HI* → H* + I* on Si-terminated tetragonal WSi2(112) with 14.5 preadsorbed F atoms per nm² (supercell area of 1.24 nm²) was studied in optB88-vdW//rev-vdW-DF2 (remark: the same calculation in rev-vdW-DF2 missed its lab check on clean surfaces' barriers; the surface itself rearranges; the layer rearranges into a lower form than its reference; the layer has a lower arrangement that the search missed; counts from the reactant's rearranged layer; the top may be too high, as its layer is in a higher form than the reactant's; may include a further rebuilding of the surface), where its activation barrier from the adsorbed reactant equals 0.65 eV. The removal of one surface atom as H2O(g) on rearranged form of amorphous SiO2 with OH, after adsorbing 2.8 HF per nm² (1.45 nm² cell) was studied in r²SCAN+rVV10 (remark: not checked against measurements; a rebuilt layer, which a real surface needn't reach; an upper bound; one patch of a glass that a learned potential made), where its removal energy (at the easiest site found, with any ligands taken from the surface) equals 0.72 eV. Within r²SCAN+rVV10, a gain peak (mostly the O-H stretch of weakly hydrogen-bonded OH bonded to Si) in the infrared difference spectrum (after less before, reacting groups only, field normal to the surface, 20 cm-1 line width) of the step O-H* + HfCl4 → O-HfCl3* + HCl on OH/4H-SiC(0001) (1 ML, Si on-top sites) (1.0 nm² surface cell) (remark: not checked against measurements; an idealized termination; the product may have lower forms) is found to have an infrared intensity gained (per cell, as that of one line of the same height) of 23 km/mol. the aqueous cleavage of the Hf-O bond of Hf(OH)F2-OHf(OH)3 (a cluster model of HfO2) by HCl (3 further explicit waters, etchant at 1 mol/L, its parts already together, a path on which the metal first binds the new group) was studied in ωB97M-V/C-PCM//B3LYP-D4 (remark: this method missed its lab check; the metal has fewer neighbors than in many solids, so may react far more easily than its film; the metal may hold too few waters; ωB97M-V's barriers on metals are below measured ones; forms with a further bridge, which can be much lower, were left out), where its Gibbs energy barrier at 25 °C (largest rise from the reactants or any minimum reached first) equals 75.0 kJ/mol and its log10 of the Eyring rate per bond in s⁻¹ (25 °C, 1 mol/L of preassociated etchant) equals -0.3. Beryllium diffusing by the vacancy mechanism in tantalum nitride (P-6m2) (substituting for N, as a complex with a vacant N site) was studied in PBEsol on r²SCAN geometries (remark: not checked against measurements; may not be converged with the cell's size), where its solute-vacancy binding energy (positive if they attract) equals 0.72 eV. An osmium substitutional on germanium (OsGe) in argutite (germanium dioxide) (spin magnetic moments of 2 and 1 μB in charge states 0 and -1, respectively) was studied in DD-r²SCAN (remark: such values missed their lab check), where its vertical photoionization energy (electron release from charge -1) equals 1.46 eV and its vertical emission energy if radiative (hole capture at charge -1) equals 3.54 eV. A surface O atom (bonded to 3 Hf, and to Mo of the adsorbate; 1.6 Å below the adsorbate-free surface's top heavy atom) beside the adsorbed product of the step O-H* + O-MoO2Cl* → (O)2MoO2* + HCl (earlier: MoO2Cl2 binds at O-H and loses Cl as HCl) on hydroxylated monoclinic HfO2(-111), with 2.3 terminal OH and 2.3 bridging OH per nm² (coverage 0.76 per nm²) was studied in r²SCAN on r²SCAN+rVV10 geometries (remark: the product may have lower forms), where its Bader charge of O (ground state) equals -1.34 e and its Bader charge of O (with the core hole, counting its charge) equals -0.82 e. The ligand transfer F* + SiHCl(CH3)2 → H* + SiFCl(CH3)2, which hands H to a top Li atom (originally bonded to 5 F) on LiF(100) (1.18 nm² cell) was studied in HSE06-D3(BJ)//r²SCAN+rVV10 (remark: not checked against measurements; a surface atom is also pulled from its site; the product has a lower form), where its reaction energy (from the separated reactants to the separated products) equals 3.12 eV and its desorption energy of the gaseous product equals 1.02 eV. Within LAK on r²SCAN geometries, a metal with a share of the trapped electrons at an O vacancy holding one H (charge -1; with two electrons trapped on metals) in a-InGaZnO (In:Ga:Zn = 10:1:1) (remark: such values missed their lab check, which had only other elements; a learned potential made the glass; most sites may ionize in a larger cell; some sites aren't minima in HSE06; some sites include a lasting rearrangement of the glass; most sites are probably less stable than at charge +1) is found to have a size of the quadrupole coupling C_Q of ¹¹⁵In (mean over 33 sites where that is In) of 240 MHz, a size of the quadrupole coupling C_Q of ¹¹⁵In (lowest of 33 sites where that is In) of 95 MHz, a size of the quadrupole coupling C_Q of ¹¹⁵In (highest of 33 sites where that is In) of 473 MHz, a scatter (1σ) of the size of the quadrupole coupling C_Q of ¹¹⁵In (over 33 sites where that is In) of 87 MHz, a size of the quadrupole coupling C_Q of ¹¹⁵In (mean over the 6 sites where it's bonded to 3 O) of 233 MHz and a size of the quadrupole coupling C_Q of ¹¹⁵In (mean over the 4 sites where it's bonded to 3 O and 1 H) of 194 MHz. the gas-phase abstraction MoI4 + CH3 → MoI3 + CH3I was studied in PW6B95-D3(BJ) on a saddle from the learned potential OrbMol-v2 (remark: not checked against measurements; DFT didn't confirm this saddle), where its transition-state electronic energy relative to the separated reactants (quartet path) equals 9.3 kJ/mol. A vacancy–scandium defect pair (VMg–ScMg) in periclase (magnesium oxide) (global-minimum configuration found for each charge state) was studied in HSE (remark: the supercell may bias an open shell's anisotropy; not checked against measurements), where its slope of the formation energy with tensile biaxial strain in the (001) plane (charge +1, Fermi level at the valence band top, minimum over orientations) equals -84 meV/%, its slope of the formation energy with tensile biaxial strain in the (001) plane (charge +1, Fermi level at the valence band top, maximum over orientations) equals -64 meV/%, its slope of the formation energy with tensile strain under uniaxial stress along [110] (charge +1, Fermi level at the valence band top, minimum over orientations) equals -40 meV/% and its slope of the formation energy with tensile strain under uniaxial stress along [110] (charge +1, Fermi level at the valence band top, maximum over orientations) equals -25 meV/%. Within rev-vdW-DF2, Rh(CH2CHCH2)(CO)2 adsorbed on Rh(111) with an H precoverage of 9.9 nm⁻² (supercell area of 1.01 nm²) is found to have a shortest bond from adsorbate Rh to surface Rh of 2.58 Å, a shortest bond from adsorbate C to surface Rh of 1.95 Å, a longest Rh-C bond length within the adsorbate of 2.19 Å, a C-C bond length within the adsorbate of 1.41 Å and a C-O bond length within the adsorbate of 1.18 Å. A copper substitutional on aluminum (CuAl) in α-alumina (spin magnetic moments of 1 and 0 μB in charge states -1 and -2, respectively) was studied in HSE (remark: such energies were too low in their lab check), where its vertical emission energy if radiative (electron capture at charge -1) equals 1.48 eV, its vertical photoionization energy (electron release from charge -2) equals 4.61 eV, its vertical emission energy if radiative (hole capture at charge -2) equals 3.50 eV and its vertical photoionization energy (hole release from charge -1) equals 6.63 eV. In on Zn's site next to Li on Zn's site in zinc-blende ZnSe (F-43m) (charge 0, Cs symmetry) was studied in RPBE at r²SCAN's lattice, where its mean distance from Li to 4 Se neighbours (for the defect's Li, 64-site cell, one k-point) equals 2.424 Å. Within r²SCAN molecular dynamics, one impact of a neutral 50 eV Ar atom on clean Si(100) (p(2×2), buckled dimers) (normal incidence aimed 1.31 Å from one Si and 0.90 Å from another, these lying 0.7 Å and 1.4 Å below the top respectively, slab at 0 K, host's highest atom as depth zero with negative values above it) (remark: one trajectory, not a mean) is found to have a kinetic energy of the projectile (at 24.4 fs) of 16.05 eV, a kinetic energy of the projectile (at 33.5 fs) of 4.10 eV, a kinetic energy of the projectile (at 91.1 fs) of 0.81 eV, a kinetic energy of the projectile (at 193.7 fs) of 1.22 eV, a kinetic energy of the projectile (at 244.7 fs) of 1.51 eV and a kinetic energy of the projectile (at 307.7 fs) of 2.00 eV. A surface O atom (bonded to H and Zr; accepting an H bond from N; 0.4 Å above the adsorbate-free surface's top heavy atom) beside intact adsorbed BuNH2 on hydroxylated monoclinic ZrO2(-111), with 4.5 bridging OH per nm² (coverage 0.75 per nm²) was studied in r²SCAN on r²SCAN+rVV10 geometries (remark: a bond of the surface opens), where its Bader charge of O (ground state) equals -1.30 e and its Bader charge of O (with the core hole, counting its charge) equals -0.80 e. Within r²SCAN, an In atom (bonded to 5 O; 3.70 Å from the defect) at an O vacancy holding two H (charge 0; as two H on metals; the missing O was bonded to 3 In; nearest metals In at 2.1 Å, In at 2.2 Å, In at 2.2 Å, In at 3.0 Å and In at 3.4 Å) in amorphous In-Ga-Zn oxide (In:Ga:Zn = 4:1:1) (remark: such values missed their lab check, which had only other elements; a learned potential made the glass) is found to have a quadrupole coupling C_Q of ¹¹⁵In of 257 MHz and a field-gradient asymmetry η of 0.35. Within r²SCAN, an O atom (of a hydroxyl; neighbours Ga at 1.90 Å (which has 4 O), Ga at 2.15 Å (6 O), In at 2.59 Å (5 O); H at 0.986 Å; 0.99 Å from the defect) at interstitial H (charge +1; as a hydroxyl; nearest metals Ga at 2.3 Å, Ga at 2.7 Å, In at 2.7 Å, Ga at 2.8 Å and Ga at 2.9 Å) in indium gallium oxide (amorphous, 1 In per 2 Ga) (remark: not checked against measurements; a learned potential made the glass; includes a lasting rearrangement of the glass; without the cell's charged background, about 0.2 eV higher per unit of positive charge; with the core hole its sign may differ) is found to have an initial-state O 1s binding-energy shift (relative to its element's mean in the defect-free film) of 0.56 eV and an initial-state O 1s binding-energy shift (relative to the same atom without the defect) of 0.63 eV. the reaction Al(C2H5)3F* → Al(C2H5)3* + F* on Al/Ru-terminated RuAl(110) was studied in RPBE//rev-vdW-DF2 (remark: a bond is so stretched that an adsorbate may be little more than its pieces), where its activation barrier from the adsorbed reactant equals 0.21 eV. Within RPBE//r²SCAN+rVV10, the etch step (*N)2(*NH)SiF + HF(g) + NH3(g) → (*N)2SiF2···*NH2 + NH3(g) (HF adding across the Si-N back bond (to *NH), with NH3 as the proton's relay) on β-Si3N4(0001) terminated with 6.0 NH2/nm² and 6.0 NH/nm² (1.50 nm² supercell) (remark: not checked against measurements) is found to have a co-adsorption energy of both molecules before reaction (negative if bound) of -0.53 eV, a reaction energy (from the separated reactants to the separated products) of 0.68 eV, a reaction energy (from the separated reactants to the adsorbed products, before desorption) of 0.56 eV and a desorption energy of the gaseous product of 0.12 eV. Within transition-state theory on RPBE//r²SCAN+rVV10, the reaction F* + H* → HF(g) (recombinative desorption) at two neighbouring top atoms (Ge-F and Sn-H) on otherwise H-terminated Ge(111) (1.25 nm² supercell) (remark: r2SCAN+rVV10 missed its lab check on barriers) is found to have a log10 of the rate constant of crossing the barrier in s⁻¹ (300 °C) of 1.4, a log10 of the rate constant of crossing the barrier in s⁻¹ (400 °C) of 3.2 and a log10 of the rate constant of crossing the barrier in s⁻¹ (500 °C) of 4.4. Au on Al's site in wurtzite AlN (P63mc) (charge 0, spin 1, about C1 symmetry, nucleus: Al with 4 N at 1.87 to 1.89 Å, 3.22 Å from the atom with the most spin) was studied in HSE, where its quadrupole coupling eQVzz/h of ²⁷Al equals -2.62 MHz, its field-gradient asymmetry η equals 0.28, its net spin on the atom (in its Voronoi cell) equals 0.004 electrons, its net s spin on the atom (in its PAW sphere) equals -0.002 electrons, its net p spin on the atom (in its PAW sphere) equals -0.002 electrons and its net d spin on the atom (in its PAW sphere) equals 0.004 electrons. initially bare CoSi2(111), ending in a Si-Co-Si trilayer, after adsorbing 3.6 I per nm² (1.10 nm² cell) was studied in r²SCAN+rVV10, where its mean Bader charge before the modification (surface Si bonded to 1 I of the added atoms) equals 0.41 e, its mean Bader charge after the modification (surface Si bonded to 1 I of the added atoms) equals 0.59 e, its mean length of the intact back bonds to Co before the modification (surface Si bonded to 1 I of the added atoms) equals 2.264 Å and its mean length of the intact back bonds to Co after the modification (surface Si bonded to 1 I of the added atoms) equals 2.263 Å. Within LAK on r²SCAN geometries, a Ga atom (bonded to 5 O; to 4 O without the defect; 3.93 Å from the defect) at an O vacancy (charge +2; the missing O was bonded to 3 Ga; nearest metals Ga at 1.9 Å, Ga at 2.1 Å, Ga at 2.4 Å, Ga at 3.5 Å and Ga at 3.5 Å) in Ga2O3 in the amorphous phase (remark: such values missed their lab check; a learned potential made the glass) is found to have a quadrupole coupling C_Q of ⁷¹Ga of 8.3 MHz. An O atom (bonded to 3 In; 2.61 Å from the defect) at an O vacancy with one H 3.7 Å away (charge -1; as H on metal; the missing O was bonded to 1 In and 2 Ga; the metals nearest to the vacant site are In at 1.5 Å, In at 2.0 Å, In at 2.4 Å, In at 3.3 Å and Ga at 3.3 Å) in amorphous In-Ga oxide (In:Ga = 1:1) was studied in r²SCAN (remark: not checked against measurements; a learned potential made the glass; it may ionize in a larger cell; metals trap two of the electrons, and in HSE06 such forms are almost never as stable as charge +1; without the cell's charged background, about 0.2 eV higher per unit of positive charge; with the core hole its sign may differ), where its initial-state O 1s binding-energy shift (relative to its element's mean in the defect-free film) equals -0.24 eV and its initial-state O 1s binding-energy shift (relative to the same atom without the defect) equals -0.04 eV. Within rev-vdW-DF2, the reaction N2O* → N2* + O* on Mo(110) precovered with 1.7 C6H6 per nm² (1.75 nm² cell) (remark: this method missed its lab check on clean surfaces' barriers) is found to have a reverse activation barrier from the separately adsorbed products of 3.23 eV and an energy of the transition state relative to the gas-phase reactant of -2.98 eV. Within binary-encounter-Bethe (BEB) theory on G0W0 levels//ωB97X-D3(BJ), gaseous IrO2F2 (name: difluorodioxoiridium) (remark: not checked against measurements) is found to have a peak total electron-impact ionization cross section of 10.0 Å² and an electron energy at the peak of the ionization cross section of 104 eV. gaseous InMe2(NiPr2) (name: (diisopropylamido)dimethylindium) was studied in G0W0@ωB97X-D3(BJ)//ωB97X-D3(BJ) (remark: not checked against measurements), where its binding energy of occupied level 14 (counted from the highest, with levels of like energy grouped) equals 19.5 eV, its binding energy of occupied level 15 (counted from the highest, with levels of like energy grouped) equals 21.4 eV, its binding energy of occupied level 16 (counted from the highest, with levels of like energy grouped) equals 22.1 eV, its binding energy of occupied level 17 (counted from the highest, with levels of like energy grouped) equals 22.4 eV, its binding energy of occupied level 18 (counted from the highest, with levels of like energy grouped) equals 23.6 eV and its binding energy of occupied level 19 (counted from the highest, with levels of like energy grouped) equals 23.7 eV. The reaction Hf(HCOO)* + F* + HCOOH(g) → Hf(HCOO)2* + HF(g) at a top Hf atom (originally bonded to 6 F; already out on the surface, 6.3 Å from its lattice site) on m-HfO2(-111) fluorinated to 18.3 F per nm² (with surface reconstruction, 1.31 nm² surface cell) was studied in r²SCAN+rVV10 (remark: not checked against measurements; includes a rearrangement of the surface; the surface has many rebuilt forms, and lower ones may exist; the surface is metastable, as it has a lower form), where its reaction energy of the ligand's uptake equals -0.42 eV. Mg substituting for Ni at the Σ9 (221)[1-10] symmetric tilt grain boundary in CsCl-type NiAl (4.06 solute atoms per nm²) was studied in PBEsol + Landauer transport (remark: the same calculation in r2SCAN missed its lab check on pure metals' clean boundaries; a lower structure may exist; may not be converged), where its specific resistance added to the clean boundary's equals -0.030 fΩ m², its specific resistance equals 1.03 fΩ m², its mean electron reflection probability equals 52.4 % and its Landauer conductance per area equals 0.5068 ×10¹⁵ S/m². Within TASK on r²SCAN geometries, Si3Ge (P-4m2) with a substitutional Bi concentration of 1.9×10²⁰/cm³ (1.56% of Ge lattice sites) (periodically doped ordered alloy, neutral impurities, r2SCAN cell parameters from before doping, excluding SOC) (remark: the same calculation in HSE06 missed its lab check; the sampled k-points may miss some valleys) is found to have a Fermi level above the valence band edge of 0.944 eV, an optical effective mass of the electrons of 0.448 m_e and a unscreened plasma energy of 0.762 eV. Co diffusion along the Σ5 (310)[001] symmetric tilt grain boundary in fcc Ir was studied in RPBE (remark: the same calculation in r2SCAN missed its lab check), where its energy of the substitutional Co above the most stable state of Co there equals 0.00 eV and its energy of the Co interstitial or interstitialcy above the most stable state of Co there equals 0.63 eV.